YNi2Ge [P63/mmc], (10-10) surface, 10.5 Å film by HSEsol => calculated band gap 0.00 eV
(100) MgLaIrSi₂ surface [I4̄m2], 8.2 Å thick layer by HSE06 => calculated band gap 0.00 eV
(100) KCaBrI₂ surface [P2₁/m], 17.5 Å thick layer by SCAN+rVV10 => calculated band gap 4.36 eV
ZrV2 [P63/mmc], (10-10) surface, 8.9 Å film by HSE06 => calculated band gap 0.00 eV; vs expt.: bulk ZrV2 (Fd-3m): band gap = 0 eV (a metal, no gap)
Pb2SnSSe2 [P-3m1] by r2SCAN+rVV10 => calculated band gap 0.25 eV
Zr₃SeS [Cmcm] by HSE06 => calculated band gap 0.00 eV
Sc5GeS5 [C2/m], (010) surface, 7.8 Å film by HISS => calculated band gap 0.00 eV
(112̄0) Co₃PdNi surface [R3m], 5.1 Å thick layer by HSE06 => calculated band gap 0.00 eV